[DFT (r2SCAN)] C14H3F4 (space group P-6): density = 1.96 g/cm³, energy above competing phases = 49 meV/atom, cohesive energy = 6.12 eV/atom, states at Fermi level = 0.07 per eV per atom
[r2SCAN+rVV10] V7SbO20 (space group No. 85): density = 3.99 g/cm³, energy above competing phases = 41 meV/atom, cohesive energy = 5.71 eV/atom
[DFT (r2SCAN)] Cd6TeO6F6 (space group No. 148): density = 6.67 g/cm³, cohesive energy = 3.49 eV/atom
[r2SCAN+U] Rb5NiO4 (space group Pbca): density = 4.11 g/cm³, energy above competing phases = 40 meV/atom
[r2SCAN+rVV10] SnAu2 (space group No. 164): density = 13.13 g/cm³, cohesive energy = 3.73 eV/atom, states at Fermi level = 0.332 per eV per atom
[DFT (r2SCAN)] wurtzite-derived zinc silicon nitride: density = 4.91 g/cm³, energy above competing phases = -206 meV/atom, cohesive energy = 4.90 eV/atom
[DFT (r2SCAN)] Pt2Bi3Sb (space group R-3): density = 12.55 g/cm³, energy above competing phases = 24 meV/atom, cohesive energy = 3.76 eV/atom, states at Fermi level = 0.246 per eV per atom
[r2SCAN+rVV10] Mo2C8O2NCl2F2 (space group No. 38): density = 3.33 g/cm³, energy above competing phases = 111 meV/atom, cohesive energy = 6.06 eV/atom, states at Fermi level = 0.21 per eV per atom
[DFT (PBEsol)] Li5SnGe (space group R3m): density = 3.34 g/cm³, energy above competing phases = 11 meV/atom, states at Fermi level = 0.16 per eV per atom
[DFT (r2SCAN)] Ir6NbLi (space group No. 187): density = 18.20 g/cm³, cohesive energy = 6.66 eV/atom, states at Fermi level = 0.721 per eV per atom
[DFT (r2SCAN)] V2Cu2Te3 (space group No. 194): density = 6.77 g/cm³, energy above competing phases = 114 meV/atom, cohesive energy = 3.72 eV/atom
[r2SCAN+rVV10] ZrDySb (space group No. 139): density = 8.32 g/cm³, energy above competing phases = -21 meV/atom, states at Fermi level = 0.93 per eV per atom